Within DFT (LDA), a 2D sheet of Pt1 S2 [#164] (4L) is found to have a VBM depth below vacuum of 5.52 eV.

zircon-type BNbO$_{4}$ was studied in DFT (PBEsol) (remark: doubtful), where its electron band mass equals 3.53 m_0.

A neutral vacant silicon site (site 1 of 2) in kyanite (Al$_{2}$SiO$_{5}$) (32-atom supercell, referenced to the pure elements) was studied in DFT (PBEsol), where its energy of formation equals 15.21 eV.

Within DFT (PBEsol), a sheet of WTiTe4 (remark: doubtful) is found to have an a-axis lattice constant of 3.473 Å.

Within DFT (LDA), LaYGa2O6 [I-42m] is found to have an atomic volume of 11.1 Å3/atom.

A substitutional antimony impurity at the germanium site in C3 Ge1 Si3 Sn1 [#156] (1 out of 4) was studied in DFT (PBEsol), where its DOS within ~0.4 eV of E$_{F}$ equals 0.209 states/eV per atom.

a C1 N1 Ti1 Zr1(110) slab [#123] (t$_{film}$ = 9.0 Å) was studied in DFT (LDA), where its DOS within ~0.2 eV of E$_{F}$ equals 0.275 states/eV per atom.

Within DFT (PBE), the (0001) surface of alpha-quartz SiO2 [P3221] (7.4 Å film) is found to have a CBM depth below vacuum of 4.91 eV. Experiment gives SiO2 (amorphous) an electron affinity of 0.9 eV (300 K, approximate).

Within DFT (LDA), Cu1 Mn2 Sn1 [#40] (remark: doubtful: it includes the strain energy of another functional's geometry) is found to have a ΔE$_{f}$ of 0.20 eV/atom.

The (010) surface of Li4GeSiS6 [Cm] (11.8 Å film) was studied in PBE+D3, where its calculated band-gap energy equals 2.41 eV.

Ga2 In2 S2 Se1 Te1 [#157] was studied in DFT (r2SCAN) (remark: doubtful: it includes the strain energy of another functional's geometry), where its mixing energy relative to InGaSSe and InGaSTe in the P-6m2 structure equals -1.150 meV per atom.

Within DFT (r2SCAN), a substitutional aluminum impurity at the silicon site (site 2 of 4) in Pt1 Si4 Ti3 [#6] (x_Al = 6.25%) is found to have a DOS within ~0.4 eV of E$_{F}$ of 0.536 states/eV per atom.